Q: What does GGA-PBE give for hexagonal ordered Mg$_{0.5}$Zn$_{0.5}$O (space group P$\bar{6}$m2, #187)?
A: The compression modulus is 131 GPa.

Q: What does PET-OMAD-S (machine-learned potential) give for In2PAs (space group P-4m2)?
A: The average volume per atom is 26.8 Å3/atom.

Task: estimate the HSE03 result for orthorhombic YScAl$_2$N$_4$ (space group Pmm2, #25) (-3% (001) biaxial strain).
Answer: theoretical smallest direct gap 1.499 eV

Q: What does GGA-PBEsol give for hexagonal Ba$_2$CuTe$_3$ (space group P$\bar{6}$, #174) (at 6 GPa) (remark: doubtful)?
A: The density of states at the Fermi level is 0.273 states/eV per atom.

Task: estimate the GGA-PBE result for monoclinic SiCO$_4$ (space group C2, #5).
Answer: a-axis lattice constant 4.527 Å, b 7.718 Å, lattice parameter c 7.557 Å, theoretical density 2.620 g cm⁻³, avg. NN distance r$_{NN}$ 1.447 Å and angle between the a and c axes of the conventional cell 92.36 degrees

Task: estimate the PET-OMAD-S (machine-learned potential) result for SnGe2N4 (space group Imma) (+1% biaxial strain in the (001) plane).
Answer: strain energy E$_s$ 2.280 meV per atom and mean biaxial stress (tension positive) 3.361 GPa

Task: estimate the GGA-PBEsol result for tetragonal BaSrBi (space group I4/mmm, #139) (-1% (001) biaxial strain).
Answer: strain energy E$_s$ 0.678 meV per atom and mean biaxial stress (tension positive) -0.306 GPa

Task: estimate the GGA-PBE result for Na2VF6 (space group P-3m1).
Answer: a-axis lattice constant 5.440 Å, lattice parameter c 4.506 Å, theoretical density 3.033 g cm⁻³, avg. NN distance r$_{NN}$ 1.995 Å and minimum nearest-neighbour distance for V 1.864 Å